Simulation summary

[rev-vdW-DF2] atomic F adsorbed on Ru(0001) precovered with 7.9 O per nm², 1.02 nm² cell: shortest F-Ru distance (adsorbate F, surface Ru) = 1.93 Å
[r2SCAN+rVV10] CH₃F on clean RuAl(110), coverage 1.00 per nm², intact: shortest adsorbate–surface F–Ru distance = 2.45 Å, maximum adsorption-induced C–F bond length change = 0.024 Å, maximum adsorption-induced C–H bond length change = -0.002 Å